Relaxed structures from a DFT study of SiH3CH3 adsorbed on Si-terminated TaSi2(10-12) precovered with 9.2 Cl per nm²

They can include metastable forms and reference structures, such as a clean host or a free molecule. Learned potentials proposed many of the starting structures, and made any amorphous part.

A slab (CCl14H6Si61Ta27), relaxed in rev-vdW-DF2 with the first 45 atoms held:
109
Lattice="14.3049 0 0 -4.6427 10.6756 0 0 0 27.5" pbc="T T F"
Si 10.787 1.638 6
Si 6.519 2.264 6.038
Si -0.298 5.197 6
Si 9.74 5.822 6.038
Si 2.923 8.755 6
Si -1.344 9.381 6.038
Si 13.721 0.529 6.488
Si 2.636 4.087 6.488
Si 5.857 7.646 6.488
Ta 8.317 0.564 6.88
Si 4.068 1.101 6.86
Ta 11.538 4.123 6.88
Si 7.289 4.66 6.86
Ta 0.454 7.681 6.88
Si 10.509 8.218 6.86
Ta 0.257 3.004 7.31
Ta 3.478 6.563 7.31
Ta 6.698 10.121 7.31
Ta 1.67 0.107 7.74
Ta 4.891 3.665 7.74
Ta 8.112 7.224 7.74
Si 9.069 3.049 7.759
Si -2.015 6.607 7.759
Si 1.205 10.166 7.759
Si 12.182 1.921 8.132
Si 1.098 5.48 8.132
Si 4.319 9.038 8.132
Si 6.761 2.045 8.581
Si 2.493 2.671 8.62
Si 9.981 5.604 8.581
Si 5.714 6.229 8.62
Si -1.103 9.162 8.581
Si 8.935 9.788 8.62
Si 9.695 0.936 9.069
Si -1.389 4.494 9.069
Si 1.831 8.053 9.069
Si 0.042 1.508 9.442
Si 3.263 5.067 9.442
Si 6.483 8.625 9.442
Ta 4.291 0.971 9.461
Ta 7.512 4.53 9.461
Ta 10.733 8.088 9.461
Ta 10.536 3.411 9.891
Ta -0.548 6.97 9.891
Ta 2.672 10.528 9.891
Ta 11.943 0.515 10.303
Si 5.054 3.438 10.305
Ta 0.854 4.067 10.295
Si 8.265 7.021 10.313
Ta 4.089 7.611 10.321
Si -2.781 10.573 10.339
Si 8.183 2.309 10.686
Si 11.349 5.879 10.68
Si 0.311 9.437 10.688
Si 2.705 2.436 11.121
Si 4.901 10.208 11.146
Si 1.701 6.648 11.206
Si 9.149 9.595 11.236
Si 12.802 3.067 11.334
Si 5.888 5.986 11.264
Si 5.711 1.338 11.695
Si 8.892 4.932 11.695
Si -2.22 8.504 11.768
Ta 6.732 8.56 11.936
Ta 0.362 1.413 12.026
Ta 3.488 4.891 11.984
Si -0.856 5.465 12.032
Si 10.347 1.997 12.149
Si 2.46 9.047 12.175
Ta 6.546 3.754 12.396
Ta 9.744 7.363 12.389
Ta 3.392 0.22 12.458
Ta 7.988 0.867 12.823
Ta 0.061 7.987 12.792
Si 11.924 0.372 12.942
Ta 11.106 4.48 12.853
Si 4.446 7.856 12.883
Si 1.158 5.271 13.149
Si 4.161 2.662 13.188
Si 7.372 6.35 13.253
Si -3.675 9.941 13.264
Si 8.763 3.255 13.615
Si -2.25 6.771 13.64
Si 1.776 3.021 13.678
Si 1.07 10.302 13.701
Si 5.246 9.937 13.81
Si 13.44 1.605 14.249
Cl 4.048 6.16 14.181
Cl 9.424 8.634 14.627
Cl 5.567 3.241 14.81
Cl 12.616 3.565 14.8
Cl 1.016 6.864 14.845
Cl -2.089 10.249 14.845
Cl 9.716 4.579 15.067
Cl 8.405 1.672 15.259
Cl 7.064 6.406 15.338
Cl -2.168 6.952 15.739
Cl 1.947 3.136 15.791
Cl 5.555 9.546 15.844
Cl 1.176 10.211 15.8
Cl 13.618 0.869 16.172
H 3.202 7.514 16.84
H 3.829 6.012 17.568
H 0.819 5.695 17.743
C 3.307 6.957 17.782
H 3.944 7.553 18.451
Si 1.628 6.642 18.567
H 0.864 7.919 18.695
H 1.79 6.05 19.929

A slab (CCl14H6Si61Ta27), relaxed in rev-vdW-DF2 with the first 45 atoms held:
109
Lattice="14.3049 0 0 -4.6427 10.6756 0 0 0 27.5" pbc="T T F"
Si 10.787 1.638 6
Si 6.519 2.264 6.038
Si -0.298 5.197 6
Si 9.74 5.822 6.038
Si 2.923 8.755 6
Si -1.344 9.381 6.038
Si 13.721 0.529 6.488
Si 2.636 4.087 6.488
Si 5.857 7.646 6.488
Ta 8.317 0.564 6.88
Si 4.068 1.101 6.86
Ta 11.538 4.123 6.88
Si 7.289 4.66 6.86
Ta 0.454 7.681 6.88
Si 10.509 8.218 6.86
Ta 0.257 3.004 7.31
Ta 3.478 6.563 7.31
Ta 6.698 10.121 7.31
Ta 1.67 0.107 7.74
Ta 4.891 3.665 7.74
Ta 8.112 7.224 7.74
Si 9.069 3.049 7.759
Si -2.015 6.607 7.759
Si 1.205 10.166 7.759
Si 12.182 1.921 8.132
Si 1.098 5.48 8.132
Si 4.319 9.038 8.132
Si 6.761 2.045 8.581
Si 2.493 2.671 8.62
Si 9.981 5.604 8.581
Si 5.714 6.229 8.62
Si -1.103 9.162 8.581
Si 8.935 9.788 8.62
Si 9.695 0.936 9.069
Si -1.389 4.494 9.069
Si 1.831 8.053 9.069
Si 0.042 1.508 9.442
Si 3.263 5.067 9.442
Si 6.483 8.625 9.442
Ta 4.291 0.971 9.461
Ta 7.512 4.53 9.461
Ta 10.733 8.088 9.461
Ta 10.536 3.411 9.891
Ta -0.548 6.97 9.891
Ta 2.672 10.528 9.891
Ta 11.943 0.515 10.302
Si 5.054 3.438 10.305
Ta 0.854 4.067 10.296
Si 8.266 7.022 10.312
Ta 4.089 7.611 10.321
Si -2.781 10.573 10.338
Si 8.183 2.309 10.687
Si 11.35 5.879 10.68
Si 0.312 9.435 10.688
Si 2.704 2.437 11.12
Si 4.901 10.208 11.146
Si 1.7 6.648 11.208
Si 9.149 9.595 11.236
Si 12.802 3.067 11.334
Si 5.887 5.985 11.263
Si 5.712 1.338 11.695
Si 8.892 4.933 11.694
Si -2.218 8.505 11.765
Ta 6.732 8.56 11.935
Ta 0.362 1.413 12.025
Ta 3.488 4.892 11.985
Si -0.854 5.464 12.033
Si 10.347 1.998 12.148
Si 2.461 9.047 12.175
Ta 6.546 3.754 12.396
Ta 9.744 7.363 12.388
Ta 3.392 0.221 12.454
Ta 7.99 0.867 12.823
Ta 0.061 7.988 12.796
Si 11.92 0.37 12.942
Ta 11.106 4.481 12.853
Si 4.445 7.855 12.882
Si 4.159 2.662 13.188
Si 1.159 5.278 13.158
Si 7.373 6.35 13.248
Si -3.674 9.942 13.261
Si 8.764 3.256 13.615
Si -2.249 6.772 13.637
Si 1.771 3.023 13.675
Si 1.067 10.307 13.698
Si 5.244 9.933 13.812
Si 13.437 1.603 14.247
Cl 4.048 6.165 14.185
Cl 9.424 8.634 14.624
Cl 5.568 3.24 14.808
Cl 12.611 3.561 14.8
Cl -2.087 10.242 14.837
Cl 1.02 6.865 14.859
Cl 9.717 4.585 15.068
Cl 8.412 1.677 15.258
Cl 7.064 6.403 15.332
Cl -2.17 6.944 15.739
Cl 1.942 3.12 15.789
Cl 5.552 9.538 15.847
Cl 1.16 10.241 15.796
Cl 13.61 0.866 16.17
H 9.431 7.099 17.354
H -3.129 9.638 17.607
H 8.357 8.457 17.765
C 9.151 7.801 18.153
Si -3.664 8.795 18.718
H 8.733 7.219 18.987
H -2.571 7.887 19.18
H -4.035 9.7 19.847

A slab (CCl14H6Si61Ta27), relaxed in rev-vdW-DF2 with the first 45 atoms held:
109
Lattice="14.3049 0 0 -4.6427 10.6756 0 0 0 27.5" pbc="T T F"
Si 10.787 1.638 6
Si 6.519 2.264 6.038
Si -0.298 5.197 6
Si 9.74 5.822 6.038
Si 2.923 8.755 6
Si -1.344 9.381 6.038
Si 13.721 0.529 6.488
Si 2.636 4.087 6.488
Si 5.857 7.646 6.488
Ta 8.317 0.564 6.88
Si 4.068 1.101 6.86
Ta 11.538 4.123 6.88
Si 7.289 4.66 6.86
Ta 0.454 7.681 6.88
Si 10.509 8.218 6.86
Ta 0.257 3.004 7.31
Ta 3.478 6.563 7.31
Ta 6.698 10.121 7.31
Ta 1.67 0.107 7.74
Ta 4.891 3.665 7.74
Ta 8.112 7.224 7.74
Si 9.069 3.049 7.759
Si -2.015 6.607 7.759
Si 1.205 10.166 7.759
Si 12.182 1.921 8.132
Si 1.098 5.48 8.132
Si 4.319 9.038 8.132
Si 6.761 2.045 8.581
Si 2.493 2.671 8.62
Si 9.981 5.604 8.581
Si 5.714 6.229 8.62
Si -1.103 9.162 8.581
Si 8.935 9.788 8.62
Si 9.695 0.936 9.069
Si -1.389 4.494 9.069
Si 1.831 8.053 9.069
Si 0.042 1.508 9.442
Si 3.263 5.067 9.442
Si 6.483 8.625 9.442
Ta 4.291 0.971 9.461
Ta 7.512 4.53 9.461
Ta 10.733 8.088 9.461
Ta 10.536 3.411 9.891
Ta -0.548 6.97 9.891
Ta 2.672 10.528 9.891
Ta 11.943 0.515 10.303
Si 5.053 3.438 10.305
Ta 0.854 4.067 10.296
Si 8.265 7.022 10.312
Ta 4.089 7.611 10.321
Si -2.781 10.573 10.339
Si 8.183 2.31 10.685
Si 11.35 5.879 10.68
Si 0.311 9.435 10.689
Si 2.704 2.437 11.121
Si 4.902 10.207 11.145
Si 1.7 6.649 11.208
Si 9.149 9.595 11.236
Si 12.803 3.067 11.332
Si 5.888 5.986 11.264
Si 5.71 1.338 11.695
Si 8.892 4.933 11.693
Si -2.219 8.504 11.768
Ta 6.732 8.56 11.936
Ta 0.361 1.412 12.025
Ta 3.488 4.892 11.985
Si -0.855 5.465 12.033
Si 10.348 1.996 12.147
Si 2.461 9.047 12.177
Ta 6.544 3.755 12.395
Ta 9.744 7.362 12.388
Ta 3.39 0.222 12.457
Ta 7.988 0.867 12.82
Ta 0.061 7.986 12.797
Si 11.922 0.372 12.944
Ta 11.106 4.48 12.85
Si 4.446 7.854 12.882
Si 4.159 2.663 13.188
Si 1.159 5.281 13.156
Si 7.373 6.35 13.252
Si -3.677 9.94 13.262
Si 8.763 3.255 13.606
Si -2.25 6.771 13.641
Si 1.772 3.024 13.672
Si 1.066 10.305 13.698
Si 5.245 9.935 13.81
Si 13.44 1.605 14.249
Cl 4.049 6.166 14.186
Cl 9.421 8.634 14.626
Cl 5.568 3.244 14.81
Cl 12.618 3.565 14.796
Cl -2.09 10.244 14.843
Cl 1.016 6.863 14.861
Cl 9.716 4.575 15.057
Cl 8.394 1.662 15.251
Cl 7.073 6.401 15.34
Cl -2.186 6.942 15.744
Cl 1.942 3.131 15.787
Cl 5.541 9.543 15.844
Cl 1.164 10.239 15.796
Cl 13.619 0.867 16.171
H 10.854 2.454 17.311
H 7.982 3.606 17.564
H 9.115 4.761 18.306
C 8.657 3.767 18.417
Si 9.97 2.425 18.515
H 9.338 1.075 18.598
H 8.047 3.777 19.331
H 10.824 2.624 19.723

A slab (CCl14H6Si61Ta27), relaxed in rev-vdW-DF2 with the first 45 atoms held:
109
Lattice="14.3049 0 0 -4.6427 10.6756 0 0 0 27.5" pbc="T T F"
Si 10.787 1.638 6
Si 6.519 2.264 6.038
Si -0.298 5.197 6
Si 9.74 5.822 6.038
Si 2.923 8.755 6
Si -1.344 9.381 6.038
Si 13.721 0.529 6.488
Si 2.636 4.087 6.488
Si 5.857 7.646 6.488
Ta 8.317 0.564 6.88
Si 4.068 1.101 6.86
Ta 11.538 4.123 6.88
Si 7.289 4.66 6.86
Ta 0.454 7.681 6.88
Si 10.509 8.218 6.86
Ta 0.257 3.004 7.31
Ta 3.478 6.563 7.31
Ta 6.698 10.121 7.31
Ta 1.67 0.107 7.74
Ta 4.891 3.665 7.74
Ta 8.112 7.224 7.74
Si 9.069 3.049 7.759
Si -2.015 6.607 7.759
Si 1.205 10.166 7.759
Si 12.182 1.921 8.132
Si 1.098 5.48 8.132
Si 4.319 9.038 8.132
Si 6.761 2.045 8.581
Si 2.493 2.671 8.62
Si 9.981 5.604 8.581
Si 5.714 6.229 8.62
Si -1.103 9.162 8.581
Si 8.935 9.788 8.62
Si 9.695 0.936 9.069
Si -1.389 4.494 9.069
Si 1.831 8.053 9.069
Si 0.042 1.508 9.442
Si 3.263 5.067 9.442
Si 6.483 8.625 9.442
Ta 4.291 0.971 9.461
Ta 7.512 4.53 9.461
Ta 10.733 8.088 9.461
Ta 10.536 3.411 9.891
Ta -0.548 6.97 9.891
Ta 2.672 10.528 9.891
Ta 11.943 0.515 10.303
Si 5.053 3.438 10.304
Ta 0.854 4.067 10.296
Si 8.266 7.022 10.312
Ta 4.089 7.61 10.32
Si -2.781 10.573 10.339
Si 8.184 2.31 10.685
Si 11.35 5.879 10.681
Si 0.312 9.435 10.689
Si 2.704 2.436 11.12
Si 4.901 10.207 11.145
Si 1.7 6.648 11.207
Si 9.149 9.596 11.236
Si 12.802 3.067 11.335
Si 5.888 5.986 11.264
Si 5.711 1.339 11.693
Si 8.892 4.933 11.695
Si -2.219 8.504 11.769
Ta 6.731 8.56 11.935
Ta 0.363 1.414 12.025
Ta 3.488 4.892 11.984
Si -0.855 5.465 12.034
Si 10.346 1.998 12.146
Si 2.462 9.047 12.176
Ta 6.546 3.755 12.393
Ta 9.744 7.363 12.388
Ta 3.392 0.221 12.457
Ta 7.988 0.868 12.82
Ta 0.062 7.987 12.797
Si 11.917 0.371 12.945
Ta 11.105 4.48 12.854
Si 4.445 7.85 12.88
Si 4.158 2.662 13.185
Si 1.158 5.282 13.157
Si 7.373 6.351 13.251
Si -3.675 9.942 13.262
Si 8.762 3.256 13.615
Si -2.251 6.771 13.639
Si 1.77 3.029 13.673
Si 1.068 10.305 13.698
Si 5.239 9.931 13.809
Si 13.438 1.601 14.247
Cl 4.049 6.163 14.187
Cl 9.424 8.636 14.625
Cl 5.571 3.248 14.799
Cl 12.613 3.561 14.8
Cl -2.09 10.253 14.846
Cl 1.019 6.865 14.861
Cl 9.714 4.575 15.069
Cl 8.407 1.667 15.251
Cl 7.071 6.406 15.334
Cl -2.18 6.953 15.74
Cl 1.947 3.131 15.788
Cl 5.531 9.533 15.843
Cl 1.173 10.235 15.799
Cl 13.617 0.867 16.172
H 4.756 1.958 17.4
H 7.196 3.884 17.461
C 4.918 2.529 18.325
H 4.296 3.436 18.279
H 7.582 1.74 18.513
Si 6.73 2.967 18.547
H 4.562 1.916 19.166
H 6.947 3.656 19.853

A slab (CCl14H6Si61Ta27), relaxed in rev-vdW-DF2 with the first 45 atoms held:
109
Lattice="14.3049 0 0 -4.6427 10.6756 0 0 0 27.5" pbc="T T F"
Si 10.787 1.638 6
Si 6.519 2.264 6.038
Si -0.298 5.197 6
Si 9.74 5.822 6.038
Si 2.923 8.755 6
Si -1.344 9.381 6.038
Si 13.721 0.529 6.488
Si 2.636 4.087 6.488
Si 5.857 7.646 6.488
Ta 8.317 0.564 6.88
Si 4.068 1.101 6.86
Ta 11.538 4.123 6.88
Si 7.289 4.66 6.86
Ta 0.454 7.681 6.88
Si 10.509 8.218 6.86
Ta 0.257 3.004 7.31
Ta 3.478 6.563 7.31
Ta 6.698 10.121 7.31
Ta 1.67 0.107 7.74
Ta 4.891 3.665 7.74
Ta 8.112 7.224 7.74
Si 9.069 3.049 7.759
Si -2.015 6.607 7.759
Si 1.205 10.166 7.759
Si 12.182 1.921 8.132
Si 1.098 5.48 8.132
Si 4.319 9.038 8.132
Si 6.761 2.045 8.581
Si 2.493 2.671 8.62
Si 9.981 5.604 8.581
Si 5.714 6.229 8.62
Si -1.103 9.162 8.581
Si 8.935 9.788 8.62
Si 9.695 0.936 9.069
Si -1.389 4.494 9.069
Si 1.831 8.053 9.069
Si 0.042 1.508 9.442
Si 3.263 5.067 9.442
Si 6.483 8.625 9.442
Ta 4.291 0.971 9.461
Ta 7.512 4.53 9.461
Ta 10.733 8.088 9.461
Ta 10.536 3.411 9.891
Ta -0.548 6.97 9.891
Ta 2.672 10.528 9.891
Ta 11.943 0.515 10.304
Si 5.053 3.438 10.304
Ta 0.854 4.068 10.296
Si 8.266 7.022 10.312
Ta 4.089 7.611 10.32
Si -2.781 10.572 10.338
Si 8.184 2.309 10.686
Si 11.35 5.879 10.68
Si 0.312 9.435 10.689
Si 2.703 2.436 11.119
Si 4.901 10.208 11.146
Si 1.7 6.648 11.208
Si 9.149 9.596 11.236
Si 12.802 3.067 11.335
Si 5.887 5.986 11.263
Si 5.712 1.337 11.694
Si 8.893 4.933 11.694
Si -2.219 8.504 11.769
Ta 6.732 8.561 11.935
Ta 0.363 1.414 12.025
Ta 3.487 4.892 11.983
Si -0.855 5.465 12.034
Si 10.346 1.999 12.147
Si 2.461 9.048 12.176
Ta 6.546 3.754 12.393
Ta 9.744 7.363 12.388
Ta 3.391 0.221 12.454
Ta 7.989 0.867 12.823
Ta 0.062 7.987 12.797
Si 11.916 0.371 12.946
Ta 11.105 4.481 12.854
Si 4.445 7.854 12.879
Si 4.155 2.662 13.182
Si 1.158 5.28 13.159
Si 7.373 6.35 13.249
Si -3.675 9.942 13.263
Si 8.762 3.257 13.618
Si -2.25 6.772 13.639
Si 1.77 3.03 13.678
Si 1.066 10.306 13.699
Si 5.24 9.931 13.812
Si 13.438 1.602 14.247
Cl 4.049 6.164 14.182
Cl 9.422 8.635 14.625
Cl 5.572 3.233 14.795
Cl 12.611 3.56 14.801
Cl -2.091 10.252 14.843
Cl 1.022 6.869 14.862
Cl 9.715 4.582 15.068
Cl 8.408 1.676 15.256
Cl 7.067 6.405 15.333
Cl -2.178 6.954 15.739
Cl 1.956 3.129 15.793
Cl 5.531 9.528 15.847
Cl 1.161 10.254 15.796
Cl 13.619 0.868 16.172
H 4.309 5.1 16.946
H 7.097 3.921 17.583
H 5.253 2.42 18.032
C 4.621 5.13 18
H 5.067 6.117 18.195
Si 5.84 3.751 18.375
H 3.72 5.033 18.622
H 6.201 3.749 19.824
